Compound  System  Method  Remark  Result
chlorine-passivated germanium (001) surface with 2×1 periodicity  reaction AsH3(g) + Cl* → AsH2* + HCl(g) (exchange with a surface group; the two bonds swap partners) at a surface Ge atom, lateral cell area of 2.56 nm²  r2SCAN+rVV10  not checked against measurements; a higher saddle may lie on the way; the saddle covers only a later part of the step  energy barrier measured from the adsorbed state 0.61 eV; ΔETS with reactants at infinite separation as reference 0.47 eV; overall barrier height, largest energy difference between any state and a later, higher one, counting desorption 0.61 eV
(101) face of α-cristobalite (SiO2) bearing 4.9 single silanols (≡Si–OH) per square nanometre  reaction O-AlMe2* + glycol → O-AlMe(OCH2CH2OH)* + CH4 (co-reactant's ligand exchange; following O-H* + AlMe3 → O-AlMe2* + CH4; the grafted Al is bonded to one O and one OH of the surface), lateral cell size 1.63 nm²  RPBE//r2SCAN+rVV10  r2SCAN+rVV10 missed its lab check on barriers  reaction barrier with respect to the adsorbed initial state 0.96 eV; saddle-point energy relative to the reactant asymptote 0.30 eV; reverse activation energy relative to the adsorbed products 1.30 eV
H-terminated Si(001)-(2×1) except at the reaction site  reaction GeH3SiH3(g) → GeH2SiH3* + H* (dissociative adsorption) at neighbouring atoms of two dimers in one row (bare Si and bare Si), lateral cell area of 2.36 nm²  HSE06-D3(BJ)//r2SCAN+rVV10  r2SCAN+rVV10 missed its lab check on barriers  energy barrier measured from the adsorbed state 0.10 eV; ΔETS with reactants at infinite separation as reference -0.52 eV; reverse activation barrier Ea(rev) 2.43 eV; Ea,overall (largest energy increase from any state to a later one) 0.10 eV
Cl-covered Si(001)-(2×1) with rebonded SB step edges, apart from the reacting sites  reaction H* + H* → H2(g) (recombinative desorption) at two neighbouring rebonded atoms at a step's foot (Si-H and Ge-H), lateral cell area of 4.73 nm²  RPBE//r2SCAN+rVV10  r2SCAN+rVV10 missed its lab check on barriers  activation energy 1.74 eV; reverse activation energy from the adsorbed products 0.00 eV; overall barrier height, largest energy difference between any state and a later, higher one, counting desorption 1.74 eV
α-Al2O3(0001), chlorinated, with terminal Cl and bridging OH coverages of 5.1 and 5.1 nm⁻²  reaction O-H* + WF6 → O-WF5* + HF (first ligand exchange), lateral cell size 1.37 nm²  r2SCAN+rVV10  this method missed its lab check on barriers; a higher saddle may lie on the way; a lower path may exist; other bonds change too  reaction barrier measured from an intermediate 3.07 eV; saddle-point energy relative to the reactant asymptote 2.43 eV; reverse energy barrier starting from an intermediate 2.50 eV; largest energy rise from any state to any later state along the reaction coordinate, including product desorption 3.07 eV
a-Si3N4 with 4.3 NH2/nm² and 4.3 NH/nm²  etch step (*N)2SiF2 + HF(g) + NH3(g) → (*N)SiF3 + *NH + NH3(g) (HF breaking the Si-N back bond, with NH3 as the proton's relay; once the site has reacted with 1 HF), 1.16 nm² slab cell, reaction at the Si with starting bonds of 1.59 and 1.60 Å to F and 1.71 and 1.73 Å to N, of which the 1.71 Å one is cleaved  r2SCAN+rVV10  this method missed its lab check on barriers; a lower path may exist; its edge-sharing tetrahedra may be unusually reactive; one patch of a glass that a learned potential made; one site of one small amorphous model; the surface is metastable, as it has a lower form  activation energy Ea with respect to the adsorbed reactant state 0.98 eV; saddle-point energy relative to the separated-reactant asymptote -0.37 eV; reverse activation energy relative to the adsorbed products 0.91 eV